orthorhombic Y2Rh4IrB4 (Fmmm)
functional: r²SCAN
real part of the dielectric constant at a wavelength of 633 nm: 2.4
imaginary part of the relative permittivity at 633 nm: 21

orthorhombic CaAg10Ga2 (Fmmm)
functional: r²SCAN
real part of the dielectric constant at a wavelength of 633 nm: -19
imaginary part of the relative permittivity at 633 nm: 10

rhombohedral SrAg4P2 (R-3m)
functional: r²SCAN
real part of the dielectric constant at a wavelength of 633 nm: 16
imaginary part of the relative permittivity at 633 nm: 19

CaMg2Au4In (R-3m)
functional: r²SCAN
real part of the dielectric constant at a wavelength of 633 nm: -13
imaginary part of the relative permittivity at 633 nm: 19

rhombohedral SrCuAu4Zn2 (R-3m)
functional: r²SCAN
real part of the dielectric constant at a wavelength of 633 nm: -15
imaginary part of the relative permittivity at 633 nm: 18

Pd12In3Ga (P4/mmm)
functional: r²SCAN
real part of the dielectric constant at a wavelength of 633 nm: -12
imaginary part of the relative permittivity at 633 nm: 31

tetragonal PtCu4Au4 (I4/mmm)
functional: r²SCAN
real part of the dielectric constant at a wavelength of 633 nm: -11
imaginary part of the relative permittivity at 633 nm: 14

orthorhombic La7Ru2Ge2 (Imm2)
functional: r²SCAN
real part of the dielectric constant at a wavelength of 633 nm: 2.3
imaginary part of the relative permittivity at 633 nm: 27